[r²SCAN-D4/SMD//B3LYP-D4 with no outer waters] reaction of [Ba(H2O)9]²⁺ with C6H4O2²⁻ in water to give [Ba(C6H4O2)(H2O)6] and 3 H2O, ligand, in any protonation state: catecholate (remark: the same calculation in ωB97M-V/SMD missed its lab check; the method's mean absolute error on like measurements is 10.1 log units): log K for binding at 25 °C = 12.3
[r²SCAN-D4/SMD//B3LYP-D4 with no outer waters] displacement of one H2O from aqueous [Ti(H2O)6]³⁺ by SO4²⁻ to form [Ti(SO4)(H2O)5]⁺, ligand, in any protonation state: sulfate (remark: the same calculation in ωB97M-V/SMD missed its lab check; the method's mean absolute error on like measurements is 10.1 log units): log K for binding at 25 °C = 19.4
[LC-ωPBE-D3(BJ)/SMD//B3LYP-D4 with no outer waters] displacement of one H2O from [Au(C3H4N2)(OH)] by C3H3N2⁻ to yield [Au(C3H3N2)2]⁻ in water, ligand, in any protonation state: imidazole (remark: the same calculation in ωB97M-V/SMD missed its lab check; the method's mean absolute error on like measurements is 10.4 log units): log K for binding at 25 °C = 10.6
[PBE0-D3(BJ)/SMD//B3LYP-D4 with no outer waters] the aqueous equilibrium [Pb(C3H2O4)(H2O)3] + C3H2O4²⁻ ⇌ [Pb(C3H2O4)2(H2O)]²⁻ + 2 H2O, ligand, in any protonation state: malonate (remark: the same calculation in ωB97M-V/SMD missed its lab check; the method's mean absolute error on like measurements is 10.0 log units): log K for binding at 25 °C = 7.3
[ωB97M-V/C-PCM//B3LYP-D4 with no outer waters] aqueous-phase ligand substitution [Co(H2O)6]²⁺ + C6H12NO4⁻ → [Co(C6H12NO4)(H2O)2]⁺ + 4 H2O, ligand, in any protonation state: bicinate (remark: the same calculation in ωB97M-V/SMD missed its lab check): log K for binding at 25 °C = 20.1
[PBE0-D3(BJ)/SMD//B3LYP-D4 with no outer waters] aqueous equilibrium [Y(C3H2O4)(H2O)5]⁺ + C3H2O4²⁻ ⇌ [Y(C3H2O4)2(H2O)5]⁻, ligand, in any protonation state: malonate (remark: the same calculation in ωB97M-V/SMD missed its lab check; the method's mean absolute error on like measurements is 10.0 log units): log K for binding at 25 °C = 8.6
[r²SCAN-D4/SMD//B3LYP-D4 with 12 explicit outer waters] complexation equilibrium [Pt(C3H2O4)(H2O)2](aq) + C3H2O4²⁻(aq) ⇌ [Pt(C3H2O4)2]²⁻(aq) + 2 H2O, ligand, in any protonation state: malonate (remark: the same calculation in ωB97M-V/SMD missed its lab check; the method's mean absolute error on like measurements is 2.9 log units): log K for binding at 25 °C = 5.8
[LC-ωPBE-D3(BJ)/SMD//B3LYP-D4 with no outer waters] the aqueous equilibrium [Ba(H2O)9]²⁺ + Br⁻ ⇌ [BaBr(H2O)7]⁺ + 2 H2O (remark: the same calculation in ωB97M-V/SMD missed its lab check; the method's mean absolute error on like measurements is 10.4 log units): log K for binding at 25 °C = 4.5
[DLPNO-CCSD(T)/CBS//B3LYP-D4 plus ωB97M-V/SMD solvation with no outer waters] ligand substitution [Pd(NO3)(H2O)3]⁺ + NO3⁻ → [Pd(NO3)2(H2O)2] + H2O in aqueous solution, ligand, in any protonation state: nitrate (remark: the same calculation in ωB97M-V/SMD missed its lab check; the method's mean absolute error on like measurements is 9.5 log units): log K for binding at 25 °C = 2.6
[r²SCAN-D4/SMD//B3LYP-D4 with 12 explicit outer waters] the aqueous equilibrium [Ru(C3H4N2)(H2O)5]²⁺ + C3H4N2 ⇌ [Ru(C3H4N2)2(H2O)4]²⁺ + H2O, ligand, in any protonation state: pyrazole (remark: the same calculation in ωB97M-V/SMD missed its lab check; the method's mean absolute error on like measurements is 2.9 log units): log K for binding at 25 °C = 10.0
[r²SCAN-D4/SMD//B3LYP-D4 with 12 explicit outer waters] the aqueous equilibrium [Pt(C2H8N2)(H2O)2]²⁺ + C2H8N2 ⇌ [Pt(C2H8N2)2]²⁺ + 2 H2O, ligand, in any protonation state: ethylenediamine (remark: the same calculation in ωB97M-V/SMD missed its lab check; the method's mean absolute error on like measurements is 2.9 log units; a structure keeps a stray imaginary mode): log K for binding at 25 °C = 22.3
[ωB97M-V/C-PCM//B3LYP-D4 with no outer waters] aqueous complex-formation reaction Fe(NO3)(H2O)5⁺ + NO3⁻ = Fe(NO3)2(H2O)3⁰ + 2 H2O, ligand, in any protonation state: nitrate (remark: the same calculation in ωB97M-V/SMD missed its lab check): log K for binding at 25 °C = 4.6
[ωB97M-V/SMD//B3LYP-D4 with no outer waters] aqueous-phase ligand substitution [Cu(H2O)6]²⁺ + C6H5O3⁻ → [Cu(C6H5O3)(H2O)4]⁺ + 2 H2O, ligand, in any protonation state: maltolate (remark: this method missed its lab check; the method's mean absolute error on like measurements is 9.3 log units): log K for binding at 25 °C = 19.8, standard Gibbs free energy of reaction at 25 °C = -113.1 kJ/mol